Calculated properties

HSE06 + SOC predicts that free holes in S (No. 154) has a highest power factor over relaxation time (300 K) of 13 ×10¹⁰ W/(m K² s), a highest power factor over relaxation time (600 K) of 24 ×10¹⁰ W/(m K² s) and a highest power factor over relaxation time (900 K) of 31 ×10¹⁰ W/(m K² s).
r2SCAN + SOC gives free holes in Ag₂BeGeO₄ (No. 82) (remark: The undoped crystal's own electrons and holes change the coefficient by 10 μV/K or more up to 10¹⁹ per cm³ at 900 K, and the second set's often at heavier doping and lower temperature too. Those values, of which some even have their sign reversed, hang on the gap, and on giving electrons and holes the same relaxation time. r2SCAN usually makes a gap too narrow. HSE06 gives these bands a gap of 2.16 eV) a highest power factor over relaxation time (300 K) of 26 ×10¹⁰ W/(m K² s), a highest power factor over relaxation time (600 K) of 33 ×10¹⁰ W/(m K² s) and a highest power factor over relaxation time (900 K) of 31 ×10¹⁰ W/(m K² s).
HSE06 + SOC gives free holes in stannite CuZn₂InS₄ (No. 121) a highest power factor over relaxation time (300 K) of 17 ×10¹⁰ W/(m K² s), a highest power factor over relaxation time (600 K) of 48 ×10¹⁰ W/(m K² s) and a highest power factor over relaxation time (900 K) of 74 ×10¹⁰ W/(m K² s).
HSE06 + SOC predicts that n-type conduction in CuP₃O₈ (No. 12) has a highest power factor over relaxation time (with a coefficient of at least 100 microvolt per K, 300 K) of 3.6 ×10¹⁰ W/(m K² s) and a highest power factor over relaxation time (with a coefficient of at least 100 microvolt per K, 600 K) of 13 ×10¹⁰ W/(m K² s).
HSE06 + SOC predicts that holes in CuBe2GaS4 (I-42m) has a highest power factor over relaxation time (300 K) of 13 ×10¹⁰ W/(m K² s), a highest power factor over relaxation time (600 K) of 44 ×10¹⁰ W/(m K² s) and a highest power factor over relaxation time (900 K) of 72 ×10¹⁰ W/(m K² s).
r2SCAN + SOC predicts that n-type conduction in ordered BeSe₀.₅S₀.₅ (No. 122) has a highest power factor over relaxation time (300 K) of 8.7 ×10¹⁰ W/(m K² s), a highest power factor over relaxation time (600 K) of 24 ×10¹⁰ W/(m K² s) and a highest power factor over relaxation time (900 K) of 42 ×10¹⁰ W/(m K² s).
r2SCAN + SOC predicts that electrons in Ca5P3F (P63/mcm) (remark: The undoped crystal's own electrons and holes change the coefficient by 10 μV/K or more up to 10¹⁸ per cm³ at 900 K, and the second set's often at heavier doping and lower temperature too. Those values hang on the gap, and on giving electrons and holes the same relaxation time. r2SCAN usually makes a gap too narrow. HSE06 gives these bands a gap of 1.33 eV) has a highest power factor over relaxation time (300 K) of 13 ×10¹⁰ W/(m K² s), a highest power factor over relaxation time (600 K) of 25 ×10¹⁰ W/(m K² s) and a highest power factor over relaxation time (900 K) of 40 ×10¹⁰ W/(m K² s).
r2SCAN + SOC predicts that free holes in AgCuGa₂Se₄ (No. 82) (remark: The undoped crystal's own electrons and holes change the coefficient by 10 μV/K or more up to 10¹⁸ per cm³ at 600 K and up to 10¹⁹ at 900 K, and the second set's often at heavier doping and lower temperature too. Those values, of which some even have their sign reversed, hang on the gap, and on giving electrons and holes the same relaxation time. r2SCAN usually makes a gap too narrow. HSE06 gives these bands a gap of 1.28 eV) has a highest power factor over relaxation time (with a coefficient of at least 100 microvolt per K, 300 K) of 9.0 ×10¹⁰ W/(m K² s).